DFT results

Compound; Symmetry; Case; Functional; Remark; Result
Bi2Sb2Se3Te3; -; sheet; PBEsol+D3; -; electron affinity 5.01 eV
calcium nitride hydride (Ca₂NH); Fd3̄m; (001)-oriented surface, 12.5 Å film; DFT-LDA; -; ionization energy 3.44 eV
PtAl₄Ge (101); P4/mmm; 10.3 Å film; HSE06 hybrid DFT; doubtful; work function 3.96 eV
ordered Rb₃Ta₀.₅Nb₀.₅Se₃Te; Cm; -; mTASK; -; hole mass (harmonic mean over directions) 1.794 m_e
RbWCl₆; R3̄m; substitutional Mn impurity at the W site, 1 in 4; GGA-PBEsol; doubtful: the cells may be in different spin or electronic states, so their differences needn't come from the stated change; density of states within about 0.4 eV of the Fermi level 0.473 states/eV per atom
Ta₂Nb₃Ge; Cmmm; -; DFT-LDA; -; calculated band gap 0.00 eV
ordered Ga₀.₇₅Al₀.₂₅Sb; P4̄m2; substitutional In impurity at the Ga site (site 1 of 2), 1 in 12; PET-OMAD-S (machine-learned potential); -; substitution energy 0.19 eV
TiAl₂Cl₈; C2/c; substitutional Nb impurity at the Ti site, 1 in 4; rVV10; -; "net spin moment of the cell 9 μB; largest spin moment on one atom 2.057 μB"
Sn2TeS6; P-31m; sheet, 1 layer; HSE06+D3; -; cleavage energy 0.21 J/m2
Mo₃Cr; P4/mmm; substitutional W impurity at the Mo site (14-fold site), 1 in 24; r²SCAN+SOC; -; density of states within about 0.4 eV of the Fermi level 0.639 states/eV per atom
CaGa₄ (010); C2/m; 9.1 Å film; GGA-PBEsol; -; density of states within about 0.2 eV of the Fermi level 0.397 states/eV per atom
Ti3Ru4Al; I4/mmm; (100) surface, 4.3 Å film; r2SCAN meta-GGA; -; "mean distance to the nearest neighbour 2.478 Å; distance between the film's outermost nuclei 2.158 Å; shortest distance between two atoms 2.451 Å"